Relaxed structures from a DFT study of Al substituting for Co at the coincidence interface of Si-terminated CoSi2(111) with Si-terminated 3C-SiC(111)

They can include metastable forms and reference structures, such as a clean host or a free molecule. Learned potentials proposed many of the starting structures, and made any amorphous part.

A slab (AlC52Co35Si124, net moment 1 μB), relaxed in r2SCAN with the first 53 atoms held:
212
Lattice="11.2757 0 0 -5.6379 9.765 0 0 0 33.52" pbc="T T F"
Si 0.004 0 13.895
Si 6.061 1.487 14.012
Si 0.769 2.977 14.017
Si 3.901 3.776 14.012
Si 6.963 4.503 14.012
Si -1.332 5.278 14.03
Si 1.738 5.97 14.03
Si -3.438 7.615 14.017
Si -0.395 8.283 14.03
Si 2.681 8.939 14.017
Si 2.999 0.852 14.07
Si 9.044 2.168 14.07
Si 4.882 6.745 14.07
C 9.593 0.386 14.632
C 1.181 1.268 14.632
C -0.994 3.494 14.591
C 2.13 4.197 14.561
C -3.062 5.826 14.561
C 3.115 7.154 14.591
C 6.151 8.112 14.632
C -2.11 8.883 14.591
C 0.944 9.508 14.561
C 4.352 2.074 14.696
C 7.309 2.729 14.696
C 5.264 4.963 14.696
C 0.004 6.51 14.671
Si 5.642 3.255 16.244
Si 0.004 0 16.348
Si -1.45 3.329 16.417
Si 2.08 3.745 16.365
Si -3.429 6.095 16.365
Si 3.485 6.842 16.417
Si -2.024 9.36 16.417
Si 1.361 9.69 16.365
Si 0.004 6.51 16.596
Co 0.56 2.131 16.913
Co 3.724 2.077 16.869
Co 7.621 2.183 16.869
Co 5.58 5.505 16.869
Co -4.067 8.218 16.913
Co 3.518 9.182 16.913
Co -1.726 5.23 17.536
Co 1.977 5.653 17.536
Co -0.24 8.648 17.536
Si 2.005 0.775 17.835
Si 9.608 1.346 17.835
Si 5.312 7.645 17.835
Si 5.624 1.184 17.851
Si 0.259 4.25 17.872
Si 3.857 4.306 17.851
Si 7.444 4.276 17.851
Si -2.081 7.419 17.872
Si 1.834 7.861 17.872
Si 3.037 0.752 6.504
Si 6.074 1.502 6.512
Si 9.109 2.252 6.503
Si 0.878 3.01 6.503
Si 3.914 3.759 6.513
Si 6.946 4.509 6.514
Si -1.298 5.26 6.5
Si 1.74 6.007 6.501
Si 4.777 6.758 6.506
Si -3.462 7.508 6.505
Si -0.429 8.263 6.5
Si 2.599 9.009 6.505
Si -5.638 9.764 6.504
C 9.538 0.496 7.091
C 1.301 1.254 7.091
C 4.338 2.002 7.103
C 7.377 2.754 7.103
C -0.861 3.506 7.087
C 2.179 4.259 7.102
C 5.214 5.01 7.108
C -3.026 5.757 7.104
C 0.006 6.51 7.09
C 3.041 7.257 7.092
C 6.081 8.011 7.092
C -2.161 8.764 7.091
C 0.868 9.514 7.103
Si 9.538 0.494 8.994
Si 1.3 1.259 8.994
Si 4.335 2.005 9.007
Si 7.377 2.749 9.007
Si -0.864 3.506 8.991
Si 2.174 4.264 9.006
Si 5.214 5.011 9.01
Si -3.023 5.756 9.007
Si 0.005 6.51 8.994
Si 3.04 7.258 8.994
Si 6.084 8.012 8.995
Si -2.161 8.765 8.994
Si 0.865 9.51 9.006
C 4.766 0.251 9.623
C 7.804 0.992 9.617
C -0.443 1.754 9.595
C 2.599 2.514 9.616
C 5.641 3.255 9.615
C 8.682 3.998 9.622
C 0.434 4.76 9.608
C 3.479 5.516 9.623
C 6.522 6.261 9.618
C -1.725 7.013 9.61
C 1.305 7.757 9.61
C 4.345 8.502 9.596
C -3.891 9.274 9.596
Si 4.756 0.255 11.525
Si 7.801 0.972 11.515
Si -0.453 1.754 11.487
Si 2.584 2.526 11.515
Si 5.642 3.255 11.508
Si 8.683 3.988 11.525
Si 0.425 4.761 11.507
Si 3.487 5.522 11.525
Si 6.54 6.268 11.516
Si -1.722 7.02 11.508
Si 1.308 7.75 11.508
Si 4.352 8.493 11.488
Si -3.887 9.284 11.487
C 0.004 0 12.04
C 3.019 0.794 12.145
C 6.059 1.499 12.123
C 9.085 2.214 12.145
C 0.829 3.007 12.113
C 3.912 3.772 12.123
C 6.954 4.494 12.123
C -1.302 5.266 12.13
C 1.734 6.001 12.13
C 4.822 6.758 12.146
C -3.442 7.547 12.114
C -0.421 8.263 12.131
C 2.625 8.976 12.113
Si 0.166 2.132 19.313
Si 3.752 2.134 19.287
Si 7.544 2.175 19.3
Si 5.609 5.441 19.301
Si -3.865 8.552 19.313
Si 3.702 8.827 19.316
Si 1.866 5.354 19.686
Si -1.94 5.451 19.688
Si 0.045 8.693 19.689
Co 1.945 0.956 20.084
Co 5.672 1.127 20.121
Co 9.475 1.195 20.084
Co 3.778 4.273 20.12
Co 7.434 4.334 20.14
Co 1.931 7.574 20.147
Co 5.496 7.601 20.083
Co -0.04 4.282 20.16
Co -1.906 7.648 20.17
Si 7.585 0.058 20.939
Si 7.417 6.532 20.941
Si -5.635 9.761 20.923
Si 3.804 0.037 21.026
Si 1.901 3.15 20.96
Si 5.624 3.241 21.009
Si 9.324 3.273 21.002
Si 3.766 6.438 20.996
Si -0.008 6.499 21.007
Si 1.889 1.046 22.427
Si 9.416 1.095 22.44
Si 5.607 7.595 22.438
Si 5.649 1.093 22.462
Si 0.002 4.312 22.5
Si 3.761 4.312 22.458
Si 7.481 4.326 22.492
Si -1.888 7.614 22.507
Si 1.89 7.588 22.481
Co 7.528 0.003 23.219
Co 0.002 6.502 23.248
Co 7.495 6.517 23.212
Co -5.631 9.761 23.224
Co 3.776 0.026 23.302
Co 1.893 3.212 23.252
Co 5.61 3.234 23.305
Co 9.38 3.253 23.253
Co 3.754 6.474 23.257
Si -0.019 2.162 24.043
Si -1.888 5.429 24.04
Si -3.757 8.67 24.043
Si 3.763 8.663 24.007
Si 3.754 2.163 24.116
Si 7.526 2.163 24.056
Si 1.865 5.407 24.054
Si 5.643 5.427 24.055
Si 0.018 8.661 24.056
Si 9.392 3.243 25.549
Si 1.843 3.256 25.539
Si 0.006 6.5 25.544
Si 3.753 6.51 25.534
Si 7.509 6.506 25.529
Si 5.625 9.75 25.517
Si 1.892 9.752 25.518
Si 5.664 3.266 25.576
Si -1.875 9.718 25.57
Co 0.004 2.173 26.341
Co -1.886 5.421 26.323
Co -3.748 8.665 26.339
Co 3.759 8.672 26.287
Co 7.509 2.174 26.353
Co 1.869 5.388 26.355
Co 5.652 5.408 26.354
Co -0.006 8.665 26.357
Si 9.397 1.068 26.965
Si -0.053 4.353 26.983
Si 7.56 4.357 26.981
Si -1.878 7.539 26.98
Si 1.89 7.58 26.972
Si 5.631 7.592 26.965
Al 3.748 2.161 27.054
Si 1.633 0.929 27.171
Si 5.879 0.933 27.174
Si 3.766 4.612 27.179

A slab (AlC52Co35Si124, net moment 1 μB), relaxed in r2SCAN with the first 53 atoms held:
212
Lattice="11.2757 0 0 -5.6379 9.765 0 0 0 33.52" pbc="T T F"
Si 0.004 0 13.895
Si 6.061 1.487 14.012
Si 0.769 2.977 14.017
Si 3.901 3.776 14.012
Si 6.963 4.503 14.012
Si -1.332 5.278 14.03
Si 1.738 5.97 14.03
Si -3.438 7.615 14.017
Si -0.395 8.283 14.03
Si 2.681 8.939 14.017
Si 2.999 0.852 14.07
Si 9.044 2.168 14.07
Si 4.882 6.745 14.07
C 9.593 0.386 14.632
C 1.181 1.268 14.632
C -0.994 3.494 14.591
C 2.13 4.197 14.561
C -3.062 5.826 14.561
C 3.115 7.154 14.591
C 6.151 8.112 14.632
C -2.11 8.883 14.591
C 0.944 9.508 14.561
C 4.352 2.074 14.696
C 7.309 2.729 14.696
C 5.264 4.963 14.696
C 0.004 6.51 14.671
Si 5.642 3.255 16.244
Si 0.004 0 16.348
Si -1.45 3.329 16.417
Si 2.08 3.745 16.365
Si -3.429 6.095 16.365
Si 3.485 6.842 16.417
Si -2.024 9.36 16.417
Si 1.361 9.69 16.365
Si 0.004 6.51 16.596
Co 0.56 2.131 16.913
Co 3.724 2.077 16.869
Co 7.621 2.183 16.869
Co 5.58 5.505 16.869
Co -4.067 8.218 16.913
Co 3.518 9.182 16.913
Co -1.726 5.23 17.536
Co 1.977 5.653 17.536
Co -0.24 8.648 17.536
Si 2.005 0.775 17.835
Si 9.608 1.346 17.835
Si 5.312 7.645 17.835
Si 5.624 1.184 17.851
Si 0.259 4.25 17.872
Si 3.857 4.306 17.851
Si 7.444 4.276 17.851
Si -2.081 7.419 17.872
Si 1.834 7.861 17.872
Si -0.001 -0.001 6.504
Si 3.037 0.752 6.504
Si 6.074 1.502 6.512
Si 9.109 2.252 6.502
Si 0.878 3.01 6.503
Si 3.914 3.759 6.513
Si 6.946 4.509 6.514
Si -1.298 5.26 6.499
Si 1.74 6.007 6.501
Si 4.776 6.758 6.506
Si -3.462 7.508 6.505
Si -0.429 8.263 6.5
Si 2.599 9.009 6.505
C 9.538 0.496 7.092
C 1.3 1.254 7.091
C 4.338 2.002 7.103
C 7.377 2.755 7.103
C -0.861 3.506 7.087
C 2.179 4.26 7.102
C 5.213 5.01 7.108
C -3.026 5.757 7.104
C 0.006 6.51 7.09
C 3.041 7.257 7.092
C 6.08 8.011 7.093
C -2.161 8.764 7.091
C 0.868 9.514 7.103
Si 9.538 0.494 8.994
Si 1.3 1.259 8.994
Si 4.335 2.005 9.007
Si 7.377 2.75 9.007
Si -0.865 3.506 8.991
Si 2.173 4.265 9.006
Si 5.214 5.011 9.01
Si -3.023 5.756 9.007
Si 0.005 6.51 8.994
Si 3.04 7.258 8.994
Si 6.084 8.012 8.995
Si -2.161 8.765 8.993
Si 0.865 9.51 9.006
C 4.766 0.251 9.623
C 7.803 0.992 9.617
C -0.443 1.754 9.595
C 2.599 2.514 9.616
C 5.641 3.255 9.615
C 8.682 3.998 9.622
C 0.434 4.76 9.608
C 3.479 5.516 9.624
C 6.522 6.261 9.618
C -1.725 7.013 9.61
C 1.305 7.757 9.61
C 4.345 8.502 9.597
C -3.891 9.274 9.596
Si 4.756 0.255 11.525
Si 7.801 0.972 11.515
Si -0.454 1.754 11.487
Si 2.584 2.526 11.515
Si 5.642 3.255 11.508
Si 8.683 3.988 11.525
Si 0.425 4.761 11.507
Si 3.487 5.523 11.525
Si 6.54 6.268 11.515
Si -1.722 7.02 11.508
Si 1.308 7.75 11.508
Si 4.352 8.493 11.487
Si -3.887 9.284 11.487
C 0.004 0 12.04
C 3.018 0.794 12.146
C 6.059 1.5 12.123
C 9.085 2.214 12.146
C 0.829 3.007 12.113
C 3.913 3.772 12.123
C 6.954 4.494 12.123
C -1.302 5.266 12.13
C 1.734 6.001 12.13
C 4.822 6.758 12.146
C -3.442 7.547 12.114
C -0.421 8.263 12.131
C 2.625 8.977 12.113
Si 0.159 2.145 19.314
Si 3.755 2.143 19.299
Si 7.549 2.184 19.3
Si 5.617 5.446 19.302
Si -3.854 8.562 19.317
Si 3.707 8.831 19.326
Si 1.864 5.371 19.685
Si -1.929 5.469 19.685
Si 0.056 8.713 19.684
Co 1.942 0.97 20.081
Co 5.678 1.145 20.124
Co 9.474 1.209 20.091
Co -0.048 4.303 20.148
Co 3.779 4.285 20.119
Co 7.459 4.353 20.122
Co 5.514 7.604 20.092
Co -1.892 7.654 20.15
Co 1.927 7.584 20.163
Si 0.001 0.005 20.912
Si 7.591 0.071 20.937
Si 1.895 3.166 20.934
Si 3.807 0.046 20.991
Si 5.638 3.264 20.969
Si 9.336 3.282 21.016
Si -0.004 6.513 21.019
Si 3.769 6.454 20.989
Si 7.433 6.543 20.953
Si 1.891 1.063 22.434
Si 5.65 1.105 22.467
Si 9.416 1.126 22.453
Si -0.007 4.331 22.474
Si 3.765 4.33 22.465
Si 7.5 4.35 22.459
Si -1.888 7.613 22.472
Si 1.884 7.597 22.499
Si 5.621 7.603 22.454
Co 0.006 0.009 23.204
Co 7.536 0.014 23.204
Co 1.869 3.245 23.211
Co -3.755 6.519 23.241
Co 3.758 6.495 23.243
Co 3.777 0.005 23.252
Co -1.894 3.3 23.292
Co 5.645 3.264 23.252
Co -0.023 6.504 23.281
Si -0.003 2.166 24.027
Si 3.759 2.175 24.012
Si 7.518 2.164 24.044
Si 1.885 5.419 24.041
Si 5.63 5.435 24.041
Si -3.759 8.702 24.027
Si 0.025 8.696 24.045
Si 3.768 8.679 24.011
Si -1.891 5.445 24.083
Si 0.01 0.008 25.519
Si 3.767 0.022 25.526
Si 7.522 0.011 25.52
Si 1.893 3.251 25.509
Si 5.63 3.255 25.535
Si 3.761 6.507 25.539
Si 7.483 6.542 25.526
Si 9.395 3.226 25.559
Si 0.043 6.54 25.55
Co -0.01 2.168 26.322
Co 3.761 2.18 26.291
Co 7.532 2.167 26.343
Co 1.879 5.439 26.341
Co 5.656 5.447 26.339
Co -3.764 8.674 26.326
Co 0.026 8.679 26.348
Co 3.767 8.688 26.29
Si 1.888 1.093 26.95
Si 9.403 1.039 26.958
Si 5.635 1.094 26.967
Si 3.765 4.342 26.963
Al -1.882 5.445 27.026
Si 1.937 7.624 26.967
Si 5.599 7.628 26.957
Si 0.235 4.202 27.147
Si 7.285 4.202 27.165
Si -1.87 7.892 27.161

A slab (AlC52Co35Si124, net moment 9.8 μB), relaxed in r2SCAN with the first 53 atoms held:
212
Lattice="11.2757 0 0 -5.6379 9.765 0 0 0 33.52" pbc="T T F"
Si 0.004 0 13.895
Si 6.061 1.487 14.012
Si 0.769 2.977 14.017
Si 3.901 3.776 14.012
Si 6.963 4.503 14.012
Si -1.332 5.278 14.03
Si 1.738 5.97 14.03
Si -3.438 7.615 14.017
Si -0.395 8.283 14.03
Si 2.681 8.939 14.017
Si 2.999 0.852 14.07
Si 9.044 2.168 14.07
Si 4.882 6.745 14.07
C 9.593 0.386 14.632
C 1.181 1.268 14.632
C -0.994 3.494 14.591
C 2.13 4.197 14.561
C -3.062 5.826 14.561
C 3.115 7.154 14.591
C 6.151 8.112 14.632
C -2.11 8.883 14.591
C 0.944 9.508 14.561
C 4.352 2.074 14.696
C 7.309 2.729 14.696
C 5.264 4.963 14.696
C 0.004 6.51 14.671
Si 5.642 3.255 16.244
Si 0.004 0 16.348
Si -1.45 3.329 16.417
Si 2.08 3.745 16.365
Si -3.429 6.095 16.365
Si 3.485 6.842 16.417
Si -2.024 9.36 16.417
Si 1.361 9.69 16.365
Si 0.004 6.51 16.596
Co 0.56 2.131 16.913
Co 3.724 2.077 16.869
Co 7.621 2.183 16.869
Co 5.58 5.505 16.869
Co -4.067 8.218 16.913
Co 3.518 9.182 16.913
Co -1.726 5.23 17.536
Co 1.977 5.653 17.536
Co -0.24 8.648 17.536
Si 2.005 0.775 17.835
Si 9.608 1.346 17.835
Si 5.312 7.645 17.835
Si 5.624 1.184 17.851
Si 0.259 4.25 17.872
Si 3.857 4.306 17.851
Si 7.444 4.276 17.851
Si -2.081 7.419 17.872
Si 1.834 7.861 17.872
Al 4.346 2.008 4.827
Si 0.005 0.001 6.5
Si 3.053 0.766 6.491
Si 6.057 1.508 6.499
Si 9.107 2.253 6.5
Si 0.875 3.008 6.496
Si 3.913 3.74 6.499
Si 6.942 4.504 6.504
Si -1.298 5.259 6.497
Si 1.739 6.006 6.495
Si 4.777 6.757 6.5
Si -3.46 7.509 6.498
Si -0.429 8.265 6.491
Si 2.6 9.013 6.499
C 9.543 0.498 7.089
C 1.308 1.255 7.084
C 7.373 2.75 7.096
C -0.864 3.506 7.086
C 2.177 4.258 7.093
C 5.207 5.005 7.096
C -3.03 5.756 7.097
C 0.004 6.511 7.085
C 3.039 7.259 7.087
C 6.079 8.011 7.089
C -2.162 8.768 7.082
C 0.866 9.517 7.093
C 4.339 2.003 7.208
Si 9.54 0.495 8.994
Si 1.306 1.261 8.991
Si 4.335 2.006 9.046
Si 7.373 2.748 9.004
Si -0.865 3.507 8.991
Si 2.174 4.262 9.001
Si 5.212 5.008 9.004
Si -3.025 5.755 9.003
Si 0.004 6.511 8.992
Si 3.039 7.258 8.992
Si 6.084 8.011 8.994
Si -2.161 8.768 8.989
Si 0.862 9.512 9.001
C 4.767 0.246 9.635
C 7.804 0.991 9.613
C -0.44 1.755 9.592
C 2.594 2.516 9.63
C 5.646 3.259 9.628
C 8.681 3.998 9.618
C 0.434 4.761 9.604
C 3.478 5.515 9.619
C 6.521 6.259 9.613
C -1.726 7.014 9.604
C 1.304 7.758 9.605
C 4.345 8.502 9.593
C -3.891 9.274 9.593
Si 4.757 0.251 11.53
Si 7.801 0.972 11.513
Si -0.453 1.754 11.485
Si 2.58 2.528 11.52
Si 5.645 3.258 11.513
Si 8.683 3.988 11.523
Si 0.425 4.761 11.505
Si 3.487 5.522 11.523
Si 6.54 6.268 11.513
Si -1.722 7.02 11.505
Si 1.308 7.75 11.505
Si 4.352 8.493 11.486
Si -3.886 9.285 11.485
C 0.004 0 12.039
C 3.018 0.794 12.147
C 6.059 1.499 12.125
C 9.085 2.214 12.143
C 0.827 3.008 12.116
C 3.913 3.773 12.125
C 6.956 4.496 12.126
C -1.302 5.266 12.128
C 1.734 6.001 12.129
C 4.822 6.758 12.144
C -3.442 7.547 12.111
C -0.42 8.26 12.133
C 2.625 8.976 12.112
Si 0.163 2.136 19.315
Si 3.754 2.136 19.293
Si 7.547 2.178 19.301
Si 5.612 5.444 19.302
Si -3.862 8.554 19.315
Si 3.703 8.829 19.314
Si 1.869 5.359 19.684
Si -1.934 5.457 19.687
Si 0.048 8.701 19.686
Co 1.945 0.959 20.086
Co 5.676 1.134 20.126
Co 9.474 1.197 20.081
Co 3.781 4.276 20.124
Co 7.441 4.341 20.138
Co 1.932 7.578 20.145
Co 5.5 7.604 20.08
Co -0.037 4.288 20.16
Co -1.902 7.653 20.169
Si 7.589 0.06 20.935
Si 7.422 6.537 20.939
Si -5.637 9.763 20.916
Si 3.807 0.041 21.017
Si 1.901 3.155 20.951
Si 5.631 3.248 20.997
Si 9.33 3.276 20.997
Si 3.768 6.444 20.99
Si -0.005 6.505 21.006
Si 1.886 1.05 22.43
Si 9.419 1.098 22.436
Si 5.61 7.6 22.436
Si 5.657 1.094 22.464
Si 0.003 4.319 22.497
Si 3.763 4.323 22.459
Si 7.488 4.332 22.491
Si -1.885 7.618 22.504
Si 1.893 7.591 22.477
Co 7.536 0.002 23.213
Co 1.893 3.22 23.243
Co 0.004 6.507 23.248
Co 3.756 6.485 23.249
Co 7.499 6.523 23.213
Co -5.633 9.763 23.216
Co 3.779 0.032 23.298
Co 5.616 3.24 23.297
Co 9.383 3.256 23.252
Si -0.017 2.165 24.028
Si 7.53 2.163 24.041
Si -1.887 5.433 24.036
Si 1.868 5.414 24.043
Si 5.644 5.434 24.041
Si -3.758 8.675 24.03
Si 0.022 8.665 24.047
Si 3.766 8.667 24.008
Si 3.755 2.171 24.059
Si 1.899 3.235 25.54
Si 9.396 3.236 25.547
Si 0.016 6.508 25.542
Si 3.757 6.524 25.536
Si 7.503 6.514 25.53
Si 1.904 9.748 25.521
Si 5.621 9.748 25.52
Si 3.767 0.013 25.573
Si 5.615 3.236 25.58
Co 0.033 2.187 26.325
Co 7.488 2.184 26.336
Co -1.885 5.423 26.318
Co 1.876 5.367 26.343
Co 5.649 5.383 26.337
Co -3.724 8.685 26.327
Co -0.023 8.685 26.347
Co 3.763 8.675 26.285
Si 1.745 0.998 26.983
Si 5.787 0.991 27.006
Si 9.402 1.088 26.966
Si -0.052 4.36 26.978
Si 7.565 4.359 26.977
Si 3.763 4.498 27.004
Si -1.875 7.538 26.981
Si 1.879 7.575 26.979
Si 5.649 7.585 26.968

A slab (AlC52Co35Si124, net moment 12.7 μB), relaxed in r2SCAN with the first 53 atoms held:
212
Lattice="11.2757 0 0 -5.6379 9.765 0 0 0 33.52" pbc="T T F"
Si 0.004 0 13.895
Si 6.061 1.487 14.012
Si 0.769 2.977 14.017
Si 3.901 3.776 14.012
Si 6.963 4.503 14.012
Si -1.332 5.278 14.03
Si 1.738 5.97 14.03
Si -3.438 7.615 14.017
Si -0.395 8.283 14.03
Si 2.681 8.939 14.017
Si 2.999 0.852 14.07
Si 9.044 2.168 14.07
Si 4.882 6.745 14.07
C 9.593 0.386 14.632
C 1.181 1.268 14.632
C -0.994 3.494 14.591
C 2.13 4.197 14.561
C -3.062 5.826 14.561
C 3.115 7.154 14.591
C 6.151 8.112 14.632
C -2.11 8.883 14.591
C 0.944 9.508 14.561
C 4.352 2.074 14.696
C 7.309 2.729 14.696
C 5.264 4.963 14.696
C 0.004 6.51 14.671
Si 5.642 3.255 16.244
Si 0.004 0 16.348
Si -1.45 3.329 16.417
Si 2.08 3.745 16.365
Si -3.429 6.095 16.365
Si 3.485 6.842 16.417
Si -2.024 9.36 16.417
Si 1.361 9.69 16.365
Si 0.004 6.51 16.596
Co 0.56 2.131 16.913
Co 3.724 2.077 16.869
Co 7.621 2.183 16.869
Co 5.58 5.505 16.869
Co -4.067 8.218 16.913
Co 3.518 9.182 16.913
Co -1.726 5.23 17.536
Co 1.977 5.653 17.536
Co -0.24 8.648 17.536
Si 2.005 0.775 17.835
Si 9.608 1.346 17.835
Si 5.312 7.645 17.835
Si 5.624 1.184 17.851
Si 0.259 4.25 17.872
Si 3.857 4.306 17.851
Si 7.444 4.276 17.851
Si -2.081 7.419 17.872
Si 1.834 7.861 17.872
Si 0.004 0 6.5
Si 3.04 0.754 6.5
Si 6.074 1.503 6.508
Si 9.109 2.253 6.5
Si 0.873 3.01 6.5
Si 3.908 3.757 6.508
Si 6.944 4.505 6.508
Si -1.298 5.259 6.495
Si 1.739 6.008 6.495
Si 4.776 6.759 6.5
Si -3.462 7.508 6.5
Si -0.429 8.263 6.495
Si 2.601 9.013 6.5
C 9.542 0.498 7.092
C 1.304 1.256 7.092
C 4.339 2.004 7.105
C 7.377 2.752 7.105
C -0.865 3.507 7.09
C 2.173 4.26 7.101
C 5.21 5.009 7.105
C -3.029 5.756 7.101
C 0.004 6.51 7.09
C 3.039 7.259 7.09
C 6.079 8.011 7.092
C -2.162 8.764 7.09
C 0.868 9.514 7.101
Si 9.54 0.494 8.995
Si 1.302 1.26 8.995
Si 4.335 2.006 9.008
Si 7.377 2.749 9.008
Si -0.865 3.507 8.993
Si 2.172 4.265 9.005
Si 5.213 5.011 9.008
Si -3.024 5.755 9.005
Si 0.004 6.51 8.994
Si 3.039 7.259 8.993
Si 6.083 8.011 8.995
Si -2.162 8.764 8.993
Si 0.864 9.51 9.005
C 4.766 0.251 9.622
C 7.804 0.991 9.616
C -0.442 1.755 9.595
C 2.599 2.515 9.616
C 5.642 3.255 9.615
C 8.681 3.999 9.622
C 0.433 4.761 9.608
C 3.478 5.516 9.622
C 6.522 6.26 9.616
C -1.726 7.013 9.608
C 1.304 7.757 9.608
C 4.344 8.502 9.595
C -3.891 9.274 9.595
Si 4.756 0.255 11.525
Si 7.802 0.972 11.515
Si -0.453 1.754 11.487
Si 2.584 2.526 11.515
Si 5.642 3.255 11.508
Si 8.683 3.988 11.525
Si 0.425 4.761 11.507
Si 3.486 5.523 11.525
Si 6.54 6.268 11.515
Si -1.722 7.02 11.507
Si 1.308 7.75 11.507
Si 4.352 8.493 11.487
Si -3.887 9.284 11.487
C 0.004 0 12.039
C 3.018 0.794 12.144
C 6.059 1.5 12.122
C 9.085 2.214 12.144
C 0.829 3.008 12.112
C 3.913 3.772 12.122
C 6.954 4.494 12.122
C -1.302 5.266 12.13
C 1.734 6.001 12.13
C 4.822 6.758 12.144
C -3.442 7.547 12.112
C -0.421 8.263 12.13
C 2.625 8.976 12.112
Si 0.162 2.147 19.314
Si 3.758 2.145 19.299
Si 7.553 2.187 19.3
Si 5.62 5.448 19.302
Si -3.852 8.564 19.318
Si 3.71 8.833 19.326
Si 1.871 5.376 19.685
Si -1.921 5.475 19.686
Si 0.063 8.72 19.683
Co 1.945 0.972 20.081
Co 5.681 1.151 20.125
Co 9.477 1.212 20.09
Co -0.042 4.307 20.149
Co 3.783 4.287 20.12
Co 7.467 4.357 20.12
Co 5.518 7.606 20.091
Co -1.886 7.66 20.147
Co 1.932 7.588 20.166
Si 0.005 0.007 20.912
Si 7.595 0.076 20.938
Si 1.899 3.169 20.934
Si 3.811 0.051 20.992
Si 5.644 3.27 20.97
Si 9.343 3.285 21.016
Si 0.001 6.518 21.019
Si 3.774 6.457 20.989
Si 7.439 6.547 20.952
Si 1.897 1.068 22.433
Si 5.656 1.11 22.467
Si 9.422 1.131 22.453
Si -0.001 4.336 22.474
Si 3.772 4.334 22.465
Si 7.506 4.355 22.458
Si -1.882 7.619 22.471
Si 1.89 7.602 22.501
Si 5.627 7.607 22.453
Co 0.012 0.013 23.204
Co 7.542 0.019 23.205
Co 1.876 3.249 23.211
Co -3.748 6.524 23.24
Co 3.764 6.499 23.243
Co 3.783 0.01 23.253
Co -1.888 3.304 23.292
Co 5.652 3.27 23.253
Co -0.017 6.508 23.282
Si 0.003 2.17 24.027
Si 3.766 2.18 24.013
Si 7.525 2.169 24.046
Si 1.891 5.423 24.042
Si 5.636 5.44 24.042
Si -3.753 8.706 24.027
Si 0.031 8.7 24.045
Si 3.774 8.684 24.011
Si -1.885 5.449 24.082
Si 0.017 0.013 25.519
Si 3.774 0.027 25.526
Si 7.528 0.016 25.521
Si 1.9 3.255 25.509
Si 5.636 3.26 25.536
Si 3.768 6.511 25.539
Si 7.491 6.546 25.526
Si 9.402 3.232 25.559
Si 0.048 6.544 25.551
Co -0.004 2.173 26.323
Co 3.768 2.185 26.292
Co 7.539 2.172 26.345
Co 1.885 5.444 26.342
Co 5.663 5.452 26.34
Co -3.757 8.679 26.326
Co 0.032 8.684 26.348
Co 3.774 8.693 26.29
Si 9.409 1.044 26.958
Si 1.894 1.098 26.95
Si 5.642 1.099 26.968
Si 3.772 4.348 26.965
Al -1.875 5.449 27.032
Si 1.944 7.63 26.967
Si 5.606 7.633 26.958
Si 0.242 4.207 27.146
Si 7.292 4.207 27.166
Si -1.863 7.895 27.159
